First-principles data

r2SCAN on r2SCAN+rVV10 geometries gives a surface Ru atom (bonded to 3 H and 9 Ru, and to C of the adsorbate; 0.5 Å above the adsorbate-free surface's top heavy atom) beside intact adsorbed CO on ruthenium (0001) bearing a complete H adlayer in the fcc positions (0.99 nm⁻² coverage) a net Bader charge of the ruthenium atom in the ground state of 0.34 e and a final-state Bader charge of Ru, including the core-hole charge of 0.01 e.
r2SCAN on r2SCAN+rVV10 geometries predicts that a surface Ru atom (bonded to H, 6 Al and 4 Ru, and to Al of the adsorbate; 0.1 Å above the adsorbate-free surface's top heavy atom; one of 2 alike) beside intact adsorbed AlH3(NMe3) on clean RuAl(110) (1.00 nm⁻² coverage) (remark: partly dissociated, with a bond stretched by over 18%) has a net Bader charge of the ruthenium atom in the ground state of -1.96 e and a final-state Bader charge of Ru, including the core-hole charge of -1.78 e.
r2SCAN on r2SCAN+rVV10 geometries predicts that a Ru atom (in C10H10Ru; bonded to H and 9 C, and to Si of the surface) of reacted RuCp2 (rearranged) on bare NiSi(010), in the setting Pnma, whose b is the shortest axis (coverage 0.89 per nm²) (remark: the thin slab distorts; the surface is metastable, as it has a lower form; other products may be lower) has a net Bader charge of the ruthenium atom in the ground state of 0.55 e, a final-state Bader charge of Ru, including the core-hole charge of 0.22 e and a ΔN$_{Bader}$ of the adsorbate (core-hole state minus ground state, overestimates charge transfer) of 0.91.
DFT-r2SCAN gives substitutional Ru on the Zr site in amorphous Zr$_{41}$Si$_{11}$N$_{48}$ (averaged over the different sites) (remark: a learned potential made the glass) an electrons lost by Ru according to Bader charge analysis of 0.56 e, a Bader volume of Ru of 16.6 Å³, a local magnetic moment of Ru of 0.1 μ_B and a d$_{min}$(Ru–X), X = any neighbouring atom of 2.11 Å.
DFT-r2SCAN gives Ru on Ta's site in amorphous Ta4N (mean over sites) (remark: a learned potential made the glass) an electrons lost by Ru according to Bader charge analysis of -0.98 e, a Bader volume of Ru of 19.1 Å³, a local magnetic moment of Ru of 0.0 μ_B and a d$_{min}$(Ru–X), X = any neighbouring atom of 2.19 Å.
DFT-r2SCAN gives an extra Ru atom in amorphous SiOCN with 11% H (charge +3, mean over cells' lowest sites) (remark: the glass is a bond-switching model) an electrons lost by Ru according to Bader charge analysis of 0.95 e and a net spin moment of 1 μ_B.
r2SCAN+rVV10 gives one Ru atom on free-standing graphene with a 555-777 divacancy (at its landing site) an electrons lost by Ru according to Bader charge analysis of 0.50 e, a local magnetic moment on the Ru atom from Hirshfeld partitioning of 0.00 μ_B, a net spin moment of 0 μ_B and a closest Ru–C distance of 1.92 Å.
DFT-r2SCAN predicts that Ru interstitial in a-Zn$_{2}$SiO$_{4}$ (charge state +2, averaged over cells) (remark: a learned potential made the glass) has a Bader charge on the ruthenium (Ru) atom before migration of 1.19 e, an initial-state total magnetic moment for migration of 2 μ_B, a nearest-neighbor distance of Ru in the initial state of migration of 1.99 Å and a strain energy of the glass in the initial state of migration of 3.89 eV.
DFT-r2SCAN predicts that Ru interstitial in a-ZrB$_{2}$ (relaxation started from the biggest holes in the network, averaged over sites) (remark: a learned potential made the glass) has an atoms-in-molecules (AIM) charge on Ru in its relaxed site of -0.74 e, a V$_{Bader}$(Ru) at the energy minimum of 17.1 Å³, a Ru magmom, relaxed site of 0.0 μ_B and a separation of the ruthenium atom from its closest neighbor in the relaxed state of 2.10 Å.
DFT-r2SCAN predicts that interstitial ruthenium ($\mathrm{Ru_{i}}$) diffusion in Mo1 P1 (P$\bar{6}$m2) has a Bader charge of Ru in the lowest-energy configuration of -0.72 e, a μ(Ru) in the lowest-energy state of 0.0 μ_B, a defect relaxation volume in the ground state of 21.1 Å³, a minimum Ru-P distance in the ground state of 2.13 Å and a minimum Ru-Mo distance in the ground state of 2.61 Å.
DFT-r2SCAN predicts that Ru on C's site in TiC (Fm-3m) has a QTAIM atomic charge q(Ru) of -0.68 e, a magnetic moment on the Ru atom of 0.0 μ_B, a relaxation volume ΔV$_{rel}$ of 15.3 Å³, a nearest Ru–Ti separation of 2.20 Å and a nearest Ru–C separation of 2.29 Å.
DFT-r2SCAN gives Ru interstitial in a-Mo$_{2}$C (relaxation started from the biggest holes in the network, averaged over sites) (remark: a learned potential made the glass) a Bader effective charge of Ru at the easiest hop's saddle, positive for electron loss of -0.44 e, a V$_{Bader}$(Ru) at the lowest-barrier saddle point of 16.3 Å³, a magnetic moment of Ru at the easiest hop's saddle of 0.0 μ_B and a NN distance of Ru (saddle point, lowest-barrier hop) of 2.19 Å.